Task: estimate the r²SCAN result for LaTiAsO [P4/nmm].
Answer: ε″ (interband, 0.5 eV) 13, ε″ (interband, 0.75 eV) 4.9, ε″ (interband, 1 eV) 0.88, ε″ (interband, 1.25 eV) 2.5, ε″ (interband, 1.5 eV) 3.3 and ε″ (interband, 2 eV) 2.7

Task: estimate the r²SCAN result for BaIrAl [Pnma].
Answer: ε″ (interband, 0.5 eV) 51, ε″ (interband, 0.75 eV) 37, ε″ (interband, 1 eV) 28, ε″ (interband, 1.25 eV) 27, ε″ (interband, 1.5 eV) 20 and ε″ (interband, 2 eV) 18

Task: estimate the r²SCAN result for LaIr$_2$Al$_3$ [C2/m].
Answer: ε″ (interband, 0.5 eV) 82, ε″ (interband, 0.75 eV) 57, ε″ (interband, 1 eV) 47, ε″ (interband, 1.25 eV) 34, ε″ (interband, 1.5 eV) 26 and ε″ (interband, 2 eV) 16

Q: What does r²SCAN give for Ca$_3$Ni$_2$Sn$_7$ [Cmmm]?
A: The ε″ (interband, 3 eV) is 15 and the ε″ (interband, 5 eV) is 6.2.

Q: What does r²SCAN give for HfCoCu [Cmcm]?
A: The ε″ (interband, 3 eV) is 14 and the ε″ (interband, 5 eV) is 9.0.

Q: What does r²SCAN give for NbMoGe [Pnma]?
A: The ε″ (interband, 3 eV) is 19 and the ε″ (interband, 5 eV) is 10.

Q: What does r²SCAN give for Mg$_2$Ru$_2$Sn [P4/mbm]?
A: The ε″ (interband, 0.5 eV) is 26, the ε″ (interband, 0.75 eV) is 18, the ε″ (interband, 1 eV) is 16, the ε″ (interband, 1.25 eV) is 16, the ε″ (interband, 1.5 eV) is 13 and the ε″ (interband, 2 eV) is 17.

Task: estimate the r²SCAN result for SrC$_8$ [Fddd].
Answer: ε″ (interband, 3 eV) 0.92 and ε″ (interband, 5 eV) 3.0

Q: What does r²SCAN give for TiTa$_3$Ru$_4$ [Pmmm]?
A: The ε″ (interband, 0.5 eV) is 97, the ε″ (interband, 0.75 eV) is 46, the ε″ (interband, 1 eV) is 25, the ε″ (interband, 1.25 eV) is 19, the ε″ (interband, 1.5 eV) is 17 and the ε″ (interband, 2 eV) is 18.

Task: estimate the r²SCAN result for Pt$_9$CuSb$_2$ [P4/mmm].
Answer: ε″ (interband, 3 eV) 20 and ε″ (interband, 5 eV) 6.7

Task: estimate the r²SCAN result for L10 PdPt [P4/mmm].
Answer: ε″ (interband, 3 eV) 11 and ε″ (interband, 5 eV) 4.2

Q: What does r²SCAN give for MoMnGaC [P-6m2]?
A: The ε″ (interband, 0.5 eV) is 54, the ε″ (interband, 0.75 eV) is 42, the ε″ (interband, 1 eV) is 45, the ε″ (interband, 1.25 eV) is 34, the ε″ (interband, 1.5 eV) is 26 and the ε″ (interband, 2 eV) is 18.